Simulation summary

additional titanium atom in the amorphous NbN matrix, initially placed in the largest voids and relaxed, averaged over sites by DFT (r2SCAN) (remark: a learned potential made the glass) → Bader charge of Ti (at the easiest hop's saddle) 1.52 e, Bader volume of Ti (at the easiest hop's saddle) 10.2 Å³, magnetic moment of Ti (at the easiest hop's saddle) 0.0 μB, distance from Ti to its nearest atom (at the easiest hop's saddle) 1.94 Å
Zr3Al in Pm-3m, interstitial C by LAK + defect scattering theory (remark: not checked against measurements) → residual resistivity in the dilute limit 24.7 μΩ cm per at.%
elementary step CNH2* + * → NH2* + C* on Mo(111) by r²SCAN+rVV10//rev-vdW-DF2 (remark: the same calculation in rev-vdW-DF2 missed its lab check) → activation barrier from the adsorbed reactant 0.95 eV
the gas-phase ion-pair formation e⁻ + InMe2(NH2) → InMe(NH2)⁺ + CH3⁻ + e⁻ by ωB97M-V//ωB97X-D3(BJ) (remark: not checked against measurements) → thermochemical threshold energy at 0 K 8.92 eV
As-doped SnO2 (P42/mnm, 4.17% of Sn sites substituted, 1.1×10²¹ cm⁻³), periodic charge-neutral doping, pristine r2SCAN lattice constants, SOC not included by TASK on r²SCAN geometries (remark: not checked against measurements) → shift on doping of the lowest level into which the conduction band edge splits -0.388 eV, spectral weight of the lowest level into which the conduction band edge splits 87 %, shift on doping of the second-lowest level into which the conduction band edge splits 1.808 eV, spectral weight of the second-lowest level into which the conduction band edge splits 10 %
gaseous CuCl(C2H4), name: chloro(ethylene)copper by ωB97M-V without VV10//ωB97X-D3(BJ) → dipole moment 6.43 D
HF2⁻-mediated Ge–Si bond scission in the SiGe model cluster Ge(SiH3)(OH)2-SiH3 in water, no further explicit waters, etchant at 1 mol/L, associative path by ωB97M-V/C-PCM//B3LYP-D4 (remark: this method missed its lab check; the change with temperature is unreliable; with so few waters the separated reactants lie too high, so the etchant seems too reactive; ωB97M-V's barriers for Ge and SiGe are far above those from measured etch rates) → log10 of the Eyring rate per bond in s⁻¹ (80 °C, 1 mol/L of etchant) -4.7
the gas-phase reaction Ru(C2H5)Cp(CO)2 + B(OH)(OSiH3)2 → Ru(OB(OSiH3)2)Cp(CO)2 + C2H6, second reactant: a molecular model of boron's hydroxyl; surface modeled: silica by transition-state theory with Eckart tunneling on ωB97M-V//ωB97X-D3(BJ) (remark: not checked against measurements) → log10 of the reaction probability per collision (100 °C, high-pressure limit) -25.7, log10 of the reaction probability per collision (200 °C, high-pressure limit) -21.7, log10 of the reaction probability per collision (300 °C, high-pressure limit) -19.1, log10 of the reaction probability per collision (400 °C, high-pressure limit) -17.3
amorphous In-Ga-Zn oxide (In:Ga:Zn = 2:1:1), O atom (neighbours Zn at 2.01 Å (which has 4 O), In at 2.08 Å (5 O), In at 2.09 Å (5 O); 2.56 Å from the defect) at an O vacancy holding one H (charge +1; as H on metal; the missing O was bonded to 1 In and 2 Ga; nearest metals Ga at 1.8 Å, In at 2.0 Å, Ga at 2.7 Å, Zn at 3.2 Å and In at 3.3 Å) by r²SCAN ΔSCF (remark: not checked against measurements; a learned potential made the glass; without the cell's charged background, about 0.2 eV higher per unit of positive charge) → core-level O 1s binding-energy shift (relative to its element's mean in the defect-free film) -0.03 eV
amorphous Al2O3 with 7.2 OH per 100 Å² of surface, bis(ethylcyclopentadienyl)ruthenium adsorbed on a full inhibitor layer of aniline (bound by aniline + OH* → C6H6N* + H2O; 4.5 per nm²), less one molecule per cell,, slab cell with a surface area of 1.11 nm² by rev-vdW-DF2//r²SCAN+rVV10 (remark: not checked against measurements; crowded by its periodic images; one patch of a glass that a learned potential made; the slab has a lower form) → molecular adsorption energy (negative if bound) -0.66 eV
the gas-phase dissociation IrCp(CO)(NMe3) → IrCp(CO) + NMe3 by B2GP-PLYP-D3(BJ)//ωB97X-D3(BJ) (remark: not checked against measurements; a ground state's spin is unsure) → bond dissociation energy at 0 K 2.02 eV
the aqueous cleavage of the Si-Cl bond of SiCl2(OH)-Cl by acid hydrolysis with H3O⁺, 3 further explicit waters, etchant at 1 mol/L, associative path by PBE0-D3(BJ)/SMD//B3LYP-D4 (remark: this method missed its lab check; probably too high, as the hydronium must stay beside the bond) → Gibbs energy barrier at 25 °C (largest rise from the reactants or any minimum reached first) 72.2 kJ/mol, log10 of the Eyring rate per bond in s⁻¹ (25 °C, 1 mol/L of etchant) 0.1
the gas-phase reaction CoCp(CO) + C6H5OH → CoH(OC6H5)Cp(CO), second reactant: a molecular model of a phenolic hydroxyl; surface modeled: an oxidised carbon mask, or a resist by transition-state theory with Eckart tunneling on PW6B95-D3(BJ)//ωB97X-D3(BJ) (remark: not checked against measurements; needs a change of spin, so may be far slower) → log10 of the rate constant in cm³ molecule⁻¹ s⁻¹ (100 °C, singlet path, high-pressure limit) -30.0, log10 of the rate constant in cm³ molecule⁻¹ s⁻¹ (200 °C, singlet path, high-pressure limit) -27.2, log10 of the rate constant in cm³ molecule⁻¹ s⁻¹ (300 °C, singlet path, high-pressure limit) -25.4, log10 of the rate constant in cm³ molecule⁻¹ s⁻¹ (400 °C, singlet path, high-pressure limit) -24.0
3C-carborundum, interstitial iron, BTE-RTA, T = 300 K, q = +2, n_def = 1e20 cm⁻³, carrier-phonon scattering not included by PBEsol (partly with r²SCAN force constants) + T-matrix and Boltzmann transport (remark: the same calculation in r2SCAN missed its lab check on dopants that give free carriers; the defect's scattering is probably a little low; may not be converged in the phonon mesh) → phonon frequency (below which 50% of the heat is carried) 3.3 THz, phonon mean free path (below which 50% of the heat is carried) 740 nm
bare Rh(111) surface, C atom (in C10H10Co2O4; bonded to O and Co, and to 3 Rh of the surface) of reacted dicobalt hexacarbonyl tert-butylacetylene (split into C10H10Co2O4 (on Rh) and 2 × CO (on Rh)), adsorption density 1.01 nm⁻² by PBEsol ΔSCF on r²SCAN+rVV10 geometries (remark: its lab check passed, but had no case like this; other products may be lower) → core-level C 1s binding energy (from the Fermi level, calibrated to one measured line) 285.67 eV
the gas-phase reaction Al(EtCp)(CH3)2 → Al(cyclo[C(CH2CH2)CHCHCHCH])(CH3) + CH4 by transition-state theory on ωB97M-V//PBE0-D3(BJ) with Lindemann falloff (remark: this method missed its lab check on main-group rates) → log10 of the rate constant in s⁻¹ (300 °C, in 100 Pa of N2) -7.4